{"formula": "In2S3Se2", "sg": "C2/m, monoclinic", "xc": "HSE06+D3(BJ)", "remark": "doubtful: it includes the strain energy of another functional's geometry", "energy of mixing from In2Se5 and In2S5 in the C2/m structure [meV/atom]": -3.266}
{"formula": "GaNiO3", "case": "(001) thin film, ~9 Å slab cut parallel to {0001} of the hexagonal parent structure, with In occupying the outermost Ga sites", "xc": "HSE06 hybrid DFT", "computed band gap [eV]": 1.78}
{"formula": "monoclinic distrontium silicate", "case": "rubidium at the strontium position (8-fold site), substitution level 1/8", "xc": "r2SCAN meta-GGA", "computed widest gap near the Fermi level [eV]": 5.112, "computed gap between filled and empty levels [eV]": 0.000}
{"formula": "ScTaO4 (scandium orthotantalate)", "sg": "P2_1, monoclinic", "xc": "r2SCAN meta-GGA", "shortest distance between two atoms [Å]": 1.950}
{"formula": "Al6As5Sb", "sg": "Pmm2, orthorhombic", "case": "germanium at the aluminum position (site 1 of 4), substitution level 1/12", "xc": "HSE06 hybrid DFT", "computed widest gap near the Fermi level [eV]": 0.924, "computed gap between filled and empty levels [eV]": 0.000}
{"formula": "UCuAs2", "sg": "P4/nmm", "case": "(100) surface, 3.9 Å film", "xc": "DFT-LDA", "density of states within about 0.2 eV of the Fermi level [states/eV per atom]": 1.996, "spin polarisation near the Fermi level [%]": 94.17, "largest spin moment on one atom [μB]": 1.110}
{"formula": "(010) Ba2GaMg2 surface", "sg": "C2/c, monoclinic", "case": "film thickness 11.1 Å", "xc": "DFT (PBEsol)", "surface energy [J/m²]": 0.62}
{"formula": "(101) rutile tungsten(IV) oxide surface", "case": "film thickness 9.4 Å", "xc": "r²SCAN+SOC", "computed band gap [eV]": 0.00}
{"formula": "FeRu5Sc6", "sg": "C2/m, monoclinic", "case": "nickel at the ruthenium position (site 1 of 3), substitution level 1/10", "xc": "r2SCAN meta-GGA", "mean distance from the doped site to its 8 nearest neighbours [Å]": 2.772, "change in volume per atom [%]": -0.297}
{"formula": "CaSb2F12", "sg": "C2", "xc": "r²SCAN+D4", "mean electron mass [electron masses]": 0.85}
{"formula": "Nb2W2S7Se", "sg": "P1", "case": "neutral Se-on-W antisite (next to 5 S and 1 Se), 24-atom cell", "xc": "mBEEF", "density of states within about 0.4 eV of the Fermi level [states/eV per atom]": 0.323}
{"formula": "(10-10) GaLaPt2 surface", "sg": "P6_3/mmc, hexagonal", "case": "film thickness 15.2 Å", "xc": "HISS", "work function [eV]": 3.64}
{"formula": "Sc2Bi2TeSe", "sg": "P4mm", "xc": "PET-MAD-S 1.6 (machine-learned potential)", "energy of mixing from ScBiTe and ScBiSe in the P4/nmm structure [meV/atom]": 18.66}
{"formula": "InMg7", "sg": "C2/m, monoclinic", "case": "neutral magnesium-site vacancy (next to 2 In and 10 Mg), 32-site supercell, μ_In at the In-rich limit", "xc": "PET-OMat-S (machine-learned potential)", "defect formation energy [eV]": 0.64}
{"formula": "HgSn3SbAs", "sg": "P21/m", "xc": "PBEsol+D3(BJ)", "computed band gap [eV]": 0.00}
{"formula": "Mg4Ga2N", "sg": "I41/amd", "case": "neutral N interstitial, 28-atom cell, from the pure elements", "xc": "BEEF-vdW", "remark": "doubtful: it includes the strain energy of another functional's geometry", "defect formation energy [eV]": -0.12}
{"formula": "Co3C2Se2O10", "sg": "C2/m", "case": "neutral Co-on-Se antisite, 34-atom cell", "xc": "TM", "remark": "doubtful: the cells may be in different spin or electronic states, so their differences needn't come from the stated change", "computed gap between filled and empty levels [eV]": 0.101}
{"formula": "As2NRu2Sr2", "sg": "C2/m, monoclinic", "case": "germanium at the arsenic position, substitution level 1/8", "xc": "r2SCAN meta-GGA", "density of states within about 0.4 eV of the Fermi level [states/eV per atom]": 0.476}
{"formula": "(110) MgRhScZn surface", "sg": "F-43m, cubic", "case": "film thickness 6.8 Å", "xc": "DFT-LDA", "density of states within about 0.2 eV of the Fermi level [states/eV per atom]": 0.775}
{"formula": "FeNi6", "sg": "R-3", "case": "(10-11) surface, 4.1 Å film", "xc": "HISS", "remark": "doubtful: it includes the strain energy of another functional's geometry", "surface energy [J/m²]": 1.76}
{"formula": "Hg2Zn3Se3Te2", "sg": "Cm", "xc": "DFT (PBEsol)", "energy of formation [eV per atom]": -0.38}
{"formula": "HgIn2Se2Te2", "sg": "C2, monoclinic", "case": "lead at the indium position (site 1 of 2), substitution level 1/10", "xc": "DFT (PBEsol)", "remark": "doubtful", "net spin moment of the cell [μB]": 0.484, "largest spin moment on one atom [μB]": 0.065}
{"formula": "CuFe3Pt4", "sg": "P4/mmm, tetragonal", "case": "chromium at the iron position (site 1 of 2), 16.7% Cr-doped", "xc": "r2SCAN meta-GGA", "density of states within about 0.4 eV of the Fermi level [states/eV per atom]": 0.648, "spin polarisation near the Fermi level [%]": -21.69, "net spin moment of the cell [μB]": 21.7, "largest spin moment on one atom [μB]": 3.394}
{"formula": "Y2PdAuAl4", "sg": "Amm2", "case": "neutral Y vacancy (next to 10 Al, 2 Au, 3 Pd and 2 Y), 32-atom cell, from the pure elements", "xc": "MS-PBEl", "remark": "doubtful: it includes the strain energy of another functional's geometry", "defect formation energy [eV]": 3.19}